First-principles data

With GAM, we obtain for CaCu2GeTe4 (space group Aem2, orthorhombic) a density of states within about 0.4 eV of the Fermi energy of 0.303 states/eV per atom.

With BEEF-vdW, we obtain for Co3Ru (space group P-6m2, hexagonal) a density of states within about 0.2 eV of the Fermi energy of 1.134 states/eV per atom, an average vF of 3.021 10⁵ m/s, a spin polarization around the Fermi energy of -22.53 % and a maximum spin magnetic moment on a single atom of 1.706 Bohr magnetons.

With DFT (r2SCAN), we obtain for AgFeO6Ta (space group P312, trigonal) a magnetic moment of 0.25 μB per atom.

With TASK, we obtain for CuAl2S3I (space group Cm) a computed band gap of 2.63 eV.

Calculations on Ag2GeS3 (space group Cmc21, orthorhombic) with DFT-PBEsol yield a hole conductivity effective mass (directional harmonic mean) of 0.802 m_0.

Calculations on AgCu3Pb2S4Se2 (space group P1, triclinic) with DFT-PBEsol yield a formation energy from the elements of -0.20 eV atom⁻¹.

With DFT (r2SCAN), we obtain for CoGeIr2Ni3Si5 (space group Pmm2, orthorhombic) a density of states within about 0.4 eV of the Fermi energy of 0.286 states/eV per atom, a spin polarization around the Fermi energy of -11.89 % and a maximum spin magnetic moment on a single atom of 0.673 Bohr magnetons.

With PET-MAD-S 1.6 (machine-learned potential), we obtain for AuNi3Se (space group Pm-3m, cubic) an atomic volume of 15.8 Å^3/atom.

With optB88-vdW, we obtain for Co4PtAl5 (space group P4/mmm) (-0.8% biaxial strain in the (001) plane) a density of states within about 0.2 eV of the Fermi energy of 0.322 states/eV per atom.

Calculations on CaHgGe (space group P63/mmc) with PET-OMat-S (machine-learned potential) yield a lowest optical phonon frequency at Γ (imaginary shown as negative) of -78.55 cm^-1.

Calculations on CN2Pb (space group P63/mmc, hexagonal) with hybrid DFT (HSE06) yield a computed minimum direct energy gap of 2.997 eV.

Calculations on Hg7STe6 (space group I-4m2, tetragonal) with DFT (r2SCAN) yield an a-axis lattice constant of 4.604 angstrom, a lattice parameter c of 45.06 angstrom, a volumetric mass density of 7.654 g/cm³ and an average nearest-neighbor distance of 2.797 angstrom.

With r2SCAN+D3(BJ), we obtain for As4N3O6Rb (space group P6/mmm, hexagonal) (fixed KAs4N3O6 cell) a threshold energy for strong absorption (10 per micrometer) of 4.267 eV, a reflectivity at 589 nm of 11.45 %, a n at 589 nm of 2.023, an extinction coefficient κ (λ = 589 nm) of 0.000, a n at 193 nm of 2.133 and an extinction coefficient κ (λ = 193 nm) of 0.789.

Calculations on MnSe (space group P-3m1) with DFT (LDA) yield a magnetic moment of 0.00 μB per atom.

With HSEsol, we obtain for ReS3Se3Sn2 (space group Cm, monoclinic) a density of states within about 0.2 eV of the Fermi energy of 0.122 states/eV per atom.

With DFT (r2SCAN), we obtain for CsRbWO4 (space group I-4) (on the lattice of CsRbOsO4) (remark: doubtful) a hole conductivity effective mass (directional harmonic mean) of 5.836 m_0.

With DFT-PBEsol, we obtain for AgAsNP (space group C2, monoclinic) a density of states within about 0.4 eV of the Fermi energy of 0.067 states/eV per atom.

With DFT (r2SCAN), we obtain for SrLaGa8 (space group C2/m) (+1% biaxial strain in the (001) plane) an a-axis lattice constant of 11.39 angstrom, a lattice parameter b of 4.509 angstrom, a lattice parameter c of 8.837 angstrom, a volumetric mass density of 6.245 g/cm³, an average nearest-neighbor distance of 2.718 angstrom and a shortest Ga nearest-neighbour distance of 2.506 angstrom.

With DFT-PBEsol, we obtain for PbCdS2 (space group I-42d) (on the lattice of PbZnS2) (remark: doubtful) a hole conductivity effective mass (directional harmonic mean) of 1.488 m_0.

With DFT-PBEsol, we obtain for AlInO3 (space group R3c, rhombohedral) ((10-10) in-plane biaxial strain of -1%) (remark: without LO-TO splitting) a maximum zone-center phonon frequency (no LO-TO splitting) of 689 cm^-1.

With DFT (r2SCAN), we obtain for KNbO3 (space group Pm-3m) (+1% uniaxial strain along [001]) a threshold energy for strong absorption (10 per micrometer) of 2.788 eV, a reflectivity at 589 nm of 20.32 %, a n at 589 nm of 2.642, an extinction coefficient κ (λ = 589 nm) of 0.000 and a n at 193 nm of 1.570. Experimentally, unstrained KNbO3 (Amm2) has a refractive index of 2.2 (single crystal, at 633 nm).

With MACE-MPA-0 (machine-learned potential), we obtain for BNiTa (space group Cmcm, orthorhombic) (at 8 gigapascals) an atomic volume of 10.8 Å^3/atom.

Calculations on Al2As3Ga2N (space group P-4m2, tetragonal) with GAM yield a threshold energy for strong absorption (10 per micrometer) of 1.753 eV, a reflectivity at 589 nm of 31.67 %, a n at 589 nm of 3.424, an extinction coefficient κ (λ = 589 nm) of 0.687, a n at 193 nm of 1.399 and an extinction coefficient κ (λ = 193 nm) of 2.591.

With hybrid DFT (HSE06), we obtain for Be3Cd5S7Te (space group Cm, monoclinic) a computed minimum direct energy gap of 2.361 eV.

Calculations on GaOSc3 (space group Pmmm, orthorhombic) with DFT (r2SCAN) yield a volumetric mass density of 4.363 g/cm³, an average nearest-neighbor distance of 2.346 angstrom, an a-axis lattice constant of 3.296 angstrom, a lattice parameter b of 4.212 angstrom, a lattice parameter c of 6.047 angstrom and a shortest interatomic distance involving Ga of 3.024 angstrom.

With SevenNet-0 (machine-learned potential), we obtain for CuNiTiW (space group Pm, monoclinic) (remark: doubtful: it relaxed to a cell whose proportions differ from the given one's by over 8%) a Hill shear modulus of 48.52 GPa, an isotropic Young's modulus in the Voigt–Reuss–Hill (VRH) scheme of 135.4 GPa, a Poisson's ratio from the Hill-averaged bulk and shear moduli of 0.395, a polycrystalline longitudinal elastic wave velocity vl of 5.086 km/s, a polycrystalline transverse sound velocity of 2.119 km/s and a ΘD (elastic) of 299.0 K.

Calculations on TeZn (space group P42/mnm, tetragonal) (shear strain of +3% between the [110] and [001] directions) with DFT-PBEsol yield a median of the energy distribution of optical transitions of 4.214 eV, a strain energy of 1.498 meV atom⁻¹ and a τ of 0.556 GPa.

With revPBE0, we obtain for SZn (space group P63mc, hexagonal) a computed band gap of 4.13 eV. In experiments on SZn (sphalerite, F-43m), the band gap is 3.8 eV (p-type).

With DFT (r2SCAN), we obtain for Al2B2Fe2Pd (space group Cmmm, orthorhombic) (-2.4% biaxial (001) strain at constant perpendicular cell length) a density of states within about 0.2 eV of the Fermi energy of 0.284 states/eV per atom, a spin polarization around the Fermi energy of 12.24 % and a maximum spin magnetic moment on a single atom of 1.490 Bohr magnetons.

Calculations on ClHMnO (space group Cmc21, orthorhombic) with hybrid DFT (HSE06) yield a magnetic moment of 0.00 μB per atom.

With MS2, we obtain for CO2 (space group Pa-3) a me* of 0.71 m_0.

Calculations on AgBa2O6Sb (space group I4/m, tetragonal) with HLE17 yield a computed minimum direct energy gap of 0.976 eV.